First-principles data

At the r2SCAN+rVV10//rev-vdW-DF2 level, bond scission in HCOOH* to give HCO* and OH* on Ir(211) with a pre-existing CO adlayer of density 9.1 nm⁻² (simulation cell of 1.09 nm² in the surface plane) (remark: not checked against measurements) shows a reaction energy (each species adsorbed separately) of 0.50 eV.

According to RPBE//rev-vdW-DF2, the surface reaction CCHCHC_ads → CHCHC_ads + C_ads at the Al-terminated (10-11) surface of Ni2Al3 (remark: not checked against measurements) has a reaction energy (each species adsorbed separately) of -0.44 eV.

According to RPBE//rev-vdW-DF2, the surface reaction HCOOH_ads → HCOO_ads + H_ads on Rh(111) with 9.9 × 10¹⁴ cm⁻² of preadsorbed F (simulation cell of 1.01 nm² in the surface plane) (remark: not checked against measurements) has a reaction energy (each species adsorbed separately) of 0.80 eV.

At the r2SCAN+rVV10//rev-vdW-DF2 level, the reaction Ru(cyclo[CH2CHCHCHCHCH])(PhEt)* → Ru(PhEt)* + cyclo[CH2CHCHCHCHCH]* on Ru(10-11) (PhEt: ethylbenzene) (remark: this method puts whole depositions too far uphill; an adsorbate's ring lies on the surface, and has nearly left its metal) shows a reaction energy (each species adsorbed separately) of -0.13 eV.

At the rev-vdW-DF2 level, the reaction Cu(P(CH3)3)(acac)* → Cu(P(CH3)3)* + acac* on Al/Cu-terminated θ-CuAl2(101) (acac: acetylacetonate) (remark: this method puts whole depositions too far uphill) shows a reaction energy (each species adsorbed separately) of -1.12 eV.